a free-standing (111) film of 5 cation layers cut from cubic P-43m HfO2, at -1.5% biaxial strain, bare, held to its symmetry by r2SCAN+rVV10 (remark: the same calculation in HSE06 missed its lab check; keeps its phase only while its symmetry is held; the k-mesh can miss a band edge) -> IE from the bulk valence band edge (P⁺ face) 7.76 eV, ionisation energy from the bulk band edge (polarisation's negative face) 7.84 eV
a free-standing (-111) film of 5 cation layers cut from monoclinic (P21/c) ZrO2, 2×1 cell, bare by one-shot HSE06 on r2SCAN+rVV10 orbitals and geometries (remark: this method missed its lab check; the k-mesh can miss a band edge) -> ionisation potential from the bulk valence band maximum averaged over the two faces 7.89 eV
vacuum-separated Hf₀.₅Zr₀.₅O₂ (001) slab containing 6 cation planes and constructed from the non-centrosymmetric orthorhombic structure (space group Pca2_1), polar axis c, Hf and Zr in alternate planes, with 2 × (F⁻ added on the positive face and O replaced by F on the negative face) per 26 Å² cell, faces named by its polarization as cut by r2SCAN+rVV10 (remark: not checked against measurements; the film left that phase as it relaxed, and what it became depends on the search; the k-mesh can miss a band edge) -> ionization potential E_vac − E_VBM at the positively polarized surface 7.64 eV, ionization potential of the negatively polarized surface 7.64 eV, electron affinity (positive polarization face) 3.33 eV, EA (negative polar face) 3.33 eV, calculated bandgap (counting any surface states) 4.31 eV
substrate-free ultrathin film of anatase-type TiO₂ (parent space group I41/amd, (110) orientation, 18 cation layers), clean surface by r2SCAN+rVV10 (remark: not checked against measurements; the k-mesh can miss a band edge) -> ionisation energy I (mean of top and bottom faces) 7.26 eV, Eea averaged over the two sides 4.66 eV, calculated bandgap (counting any surface states) 2.60 eV
free-standing α-Al₂O₃(0001) slab (corundum, R-3c) with 12 cation layers, hkl relative to a 4.8 Å × 4.8 Å × 13.0 Å cell, unpassivated by one-shot HSE06 on r2SCAN+rVV10 orbitals and geometries (remark: this method missed its lab check; the k-mesh can miss a band edge) -> ionisation potential from the bulk valence band maximum averaged over the two faces 7.54 eV
a free-standing (100) film of 3 cation layers cut from body-centred tetragonal (P42/mnm) GaN, indexed on a 5.5 × 5.5 × 3.2 Å cell, bare by HSE06 on r2SCAN+rVV10 geometries (remark: this method missed its lab check; the k-mesh can miss a band edge) -> ionisation potential from the bulk valence band maximum averaged over the two faces 6.28 eV